Task: estimate the binary-encounter-Bethe (BEB) theory on G0W0 levels//ωB97X-D3(BJ) result for gaseous Mg(OMe)2 (name: dimethoxomagnesium) (remark: this method missed its lab check).
Answer: maximum total ionisation cross section by electron impact 12.8 Å²

Q: What does binary-encounter-Bethe (BEB) theory on G0W0 levels//ωB97X-D3(BJ) give for gaseous InF3(py) (name: trifluoro(pyridine)indium) (remark: this method missed its lab check)?
A: The maximum total ionisation cross section by electron impact is 19.5 Å².

Q: What does binary-encounter-Bethe (BEB) theory on Hartree-Fock orbitals with an ωB97M-V threshold give for gaseous Ga(AsH3) (name: (arsine)gallium) (remark: this method missed its lab check)?
A: The maximum total ionisation cross section by electron impact is 9.90 Å².

Task: estimate the binary-encounter-Bethe (BEB) theory on Hartree-Fock orbitals with an ωB97M-V threshold result for gaseous SnMeBr3 (name: tribromo(methyl)tin) (remark: this method missed its lab check).
Answer: maximum total ionisation cross section by electron impact 17.7 Å²

Q: What does binary-encounter-Bethe (BEB) theory on Hartree-Fock orbitals with an ωB97M-V threshold give for gaseous GeHI (name: iodogermylene) (remark: this method missed its lab check)?
A: The maximum total ionisation cross section by electron impact is 9.89 Å².

Task: estimate the binary-encounter-Bethe (BEB) theory on G0W0 levels//ωB97X-D3(BJ) result for gaseous H2SO4 (name: sulfuric acid) (remark: this method missed its lab check).
Answer: maximum total ionisation cross section by electron impact 9.07 Å²

Q: What does binary-encounter-Bethe (BEB) theory on Hartree-Fock orbitals with an ωB97M-V threshold give for gaseous Ga(allyl)Me2 (name: (allyl)dimethylgallium) (remark: this method missed its lab check)?
A: The maximum total ionisation cross section by electron impact is 16.4 Å².

Task: estimate the binary-encounter-Bethe (BEB) theory on G0W0 levels//ωB97X-D3(BJ) result for gaseous InBr3(py) (name: tribromo(pyridine)indium) (remark: this method missed its lab check).
Answer: maximum total ionisation cross section by electron impact 29.6 Å²

Task: estimate the binary-encounter-Bethe (BEB) theory on Hartree-Fock orbitals with an ωB97M-V threshold result for gaseous GaMe2(NiPr2) (name: (diisopropylamido)dimethylgallium) (remark: this method missed its lab check).
Answer: maximum total ionisation cross section by electron impact 27.0 Å²

Q: What does binary-encounter-Bethe (BEB) theory on G0W0 levels//ωB97X-D3(BJ) give for gaseous Ta(SH)2 (name: bis(sulfanyl)tantalum) (remark: not checked against measurements; a ground state's spin is unsure)?
A: The maximum total ionisation cross section by electron impact is 15.0 Å² and the electron energy E<sub>max</sub> at peak ionization cross section is 58 eV.

Task: estimate the binary-encounter-Bethe (BEB) theory on Hartree-Fock orbitals with an ωB97M-V threshold result for gaseous AlMe3(OMe2) (name: (dimethyl ether)trimethylaluminium) (remark: this method missed its lab check).
Answer: maximum total ionisation cross section by electron impact 19.7 Å²

Task: estimate the binary-encounter-Bethe (BEB) theory on G0W0 levels//ωB97X-D3(BJ) result for gaseous NbO2F (name: fluorodioxoniobium) (remark: not checked against measurements).
Answer: maximum total ionisation cross section by electron impact 8.82 Å² and electron energy E<sub>max</sub> at peak ionization cross section 96 eV

Task: estimate the binary-encounter-Bethe (BEB) theory on Hartree-Fock orbitals with an ωB97M-V threshold result for gaseous GeMe2(NMe2) (name: (dimethylamido)dimethylgermanium) (remark: this method missed its lab check).
Answer: maximum total ionisation cross section by electron impact 17.3 Å²

Q: What does binary-encounter-Bethe (BEB) theory on Hartree-Fock orbitals with an ωB97M-V threshold give for gaseous ZrCl3(NiPr2) (name: trichloro(diisopropylamido)zirconium) (remark: not checked against measurements)?
A: The maximum total ionisation cross section by electron impact is 29.5 Å² and the electron energy E<sub>max</sub> at peak ionization cross section is 76 eV.

Q: What does binary-encounter-Bethe (BEB) theory on G0W0 levels//ωB97X-D3(BJ) give for gaseous SnF4(NMe3) (name: tetrafluoro(trimethylamine)tin) (remark: this method missed its lab check)?
A: The maximum total ionisation cross section by electron impact is 17.9 Å².

Task: estimate the binary-encounter-Bethe (BEB) theory on Hartree-Fock orbitals with an ωB97M-V threshold result for gaseous SiCl(NMe2)3 (name: chlorotris(dimethylamino)silane) (remark: this method missed its lab check).
Answer: maximum total ionisation cross section by electron impact 28.9 Å²